Computed values

Zr on W's site beside O on Se's site in free-standing monolayer 2H-WSe2 was studied in r2SCAN+rVV10 (remark: a lower bound, as the guest's own compounds aren't counted; not checked against measurements), where its neutral defect formation energy under W-rich conditions, with Zr referenced to hcp Zr and O to O2 gas equals -4.24 eV and its neutral defect formation energy under Se-rich conditions, with Zr referenced to hcp Zr and O to O2 gas equals -5.05 eV.
Within r2SCAN+rVV10, Ni adatom on a freestanding 2H-WS2 monolayer (remark: not checked against measurements) is found to have an uncharged-defect formation energy (μ_Ni from bulk fcc Ni) of 1.85 eV.
interstitial S inside the layer in free-standing monolayer MoS2 (2H) under 2% biaxial compression was studied in DFT-HSE06 (remark: the same atoms are lower as another defect; not checked against measurements), where its neutral-defect formation energy with μ_S from α-S equals 7.60 eV, its zero-charge formation energy in Mo-rich growth conditions equals 9.04 eV and its zero-charge formation energy in S-rich growth conditions equals 7.60 eV.